formula; space group; case; method; remark; Rh displacement from the ideal lattice site [angstrom]
diamond cubic Si; Fd-3m; Rh on Si's site, neutral, 1 unpaired electron; r2SCAN meta-GGA; rough, as its electronic state depends on the k-points; 0.11